Simulation summary

Within r²SCAN+U, CrMgSi$_2$O$_6$ (C2/c, #15) is found to have a hole effective mass along b of 8.1 m_e and a hole effective mass at 16° from the a axis of 45 m_e.
Within r²SCAN+rVV10, Ag$_3$I$_2$F (Cmcm, #63) is found to have an a-axis hole mass m$_h$,a of 0.86 m_e, a hole effective mass along b of 1.9 m_e and an effective hole mass along the crystallographic c axis of 3.4 m_e.
Within r²SCAN+rVV10, C$_{12}$H$_8$N$_2$O$_4$Se (C2/c, #15) is found to have an effective hole mass 2° away from the [101] direction of 1.2 m_e, a hole effective mass along b of 4.1 m_e and a hole effective mass at 23° from the a axis of 5.4 m_e.
Within r²SCAN+U+rVV10, LiTlMnCl4 (P21/m) is found to have an effective hole mass along the crystallographic c axis of 1.3 m_e, a m$_h$* (⊥ bc plane) of 7.6 m_e and a hole effective mass along b of 12 m_e.
Within r²SCAN, BaMg2FeH8 (P-3m1) is found to have a m* of holes parallel to the (001) plane of 17 m_e and an effective hole mass along the crystallographic c axis of 2.6 m_e.
Ta$_2$CoS$_6$ (C2/m, #12) was studied in r²SCAN+rVV10, where its hole effective mass along b equals 0.20 m_e and its hole effective mass at 11 degrees from the direction perpendicular to the ab plane equals 3.7 m_e.
Within r²SCAN+rVV10, OsSe2 (C2/m) is found to have a hole effective mass along b of 0.47 m_e, a valence-band hole effective mass at an angle of 9° to c of 0.77 m_e and an effective hole mass along a direction tilted 9° from the normal to the b–c plane of 4.0 m_e.
Ca$_6$N$_2$Te$_3$ (I4/mmm, #139) was studied in r²SCAN+rVV10, where its m* of holes parallel to the (001) plane equals 0.74 m_e and its effective hole mass along the crystallographic c axis equals 6.1 m_e.
Within r²SCAN+U, CoCaF$_5$ (C2/c, #15) is found to have a m$_h$* (⊥ bc plane) of 1.8 m_e, a hole effective mass along b of 17 m_e and an effective hole mass along the crystallographic c axis of 50 m_e.
Within r²SCAN+U, CaFe2(P2O7)2 (P-1) is found to have an effective hole mass 7° away from the [11$\bar{1}$] direction of 2.8 m_e, an effective hole mass 15° away from the [101] direction of 5.8 m_e and an effective hole mass 21° away from the [1$\bar{1}$$\bar{1}$] direction of 22 m_e.
PtCs$_2$Br$_4$ (P4/mmm, #123) was studied in r²SCAN+rVV10, where its m* of holes parallel to the (001) plane equals 14 m_e and its effective hole mass along the crystallographic c axis equals 6.0 m_e.
LiSrWF8 (I-4) was studied in r²SCAN+U, where its m* of holes parallel to the (001) plane equals 19 m_e.
SiC$_3$H$_9$Cl (P2$_1$/m, #11) was studied in r²SCAN+rVV10, where its hole effective mass along b equals 2.9 m_e, its hole effective mass at 17 degrees from the direction perpendicular to the ab plane equals 5.4 m_e and its hole effective mass at 17° from the a axis equals 8.9 m_e.
KSbB2O6 (Cc) was studied in r²SCAN, where its hole effective mass at 6° from the a axis equals 3.6 m_e, its hole effective mass along b equals 6.5 m_e and its hole effective mass at 6 degrees from the direction perpendicular to the ab plane equals 6.8 m_e.
Within r²SCAN+rVV10, Ca$_2$NaCl$_5$ (Cmcm, #63) is found to have an effective hole mass along the crystallographic c axis of 0.64 m_e and a hole effective mass along b of 42 m_e.
Within r²SCAN+rVV10, Y$_2$SiI$_2$ (P$\bar{3}$m1, #164) is found to have a m* of holes parallel to the (001) plane of 0.65 m_e and an effective hole mass along the crystallographic c axis of 10 m_e.
Within r²SCAN+rVV10, Ag(NO$_3$)$_2$ (silver(II) nitrate) (C2/c, #15) is found to have an effective hole mass 5° away from the [10$\bar{1}$] direction of 1.0 m_e, a hole effective mass along b of 2.2 m_e and an effective hole mass 3° away from the [101] direction of 2.7 m_e.
Within r²SCAN, CuTlPO$_4$ (C2/c, #15) is found to have an effective hole mass 9° away from the [101] direction of 2.1 m_e, a hole effective mass along b of 4.9 m_e and a hole effective mass at 27° from the a axis of 9.7 m_e.
Within r²SCAN+U, Co$_2$Ti$_3$SbP$_6$O$_{24}$ (P1, #1) is found to have a hole effective mass at 13° from the b axis of 49 m_e.
Ca$_2$As$_3$ (P2/c, #13) was studied in r²SCAN, where its valence-band hole effective mass at an angle of 15° to c equals 0.44 m_e, its effective hole mass along a direction tilted 15° from the normal to the b–c plane equals 0.63 m_e and its hole effective mass along b equals 0.99 m_e.
Within r²SCAN+U, FeSbF4 (C2/m) is found to have a hole effective mass along b of 0.10 m_e, an effective hole mass along the crystallographic c axis of 6.8 m_e and a m$_h$* (⊥ bc plane) of 28 m_e.
C$_4$H$_{14}$Br$_2$N$_2$NiO$_6$ (P2$_1$/c, #14) was studied in r²SCAN+U+rVV10, where its effective hole mass along the crystallographic c axis equals 2.8 m_e and its hole effective mass along b equals 8.5 m_e.
Within r²SCAN, AuCuF$_6$ (P2$_1$/c, #14) is found to have an a-axis hole mass m$_h$,a of 0.32 m_e, a hole effective mass along b of 0.73 m_e and an out-of-plane hole effective mass (⊥ ab) of 1.3 m_e.
ZnFeF4 (Cmmm) was studied in r²SCAN+U, where its effective hole mass along the crystallographic c axis equals 7.5 m_e.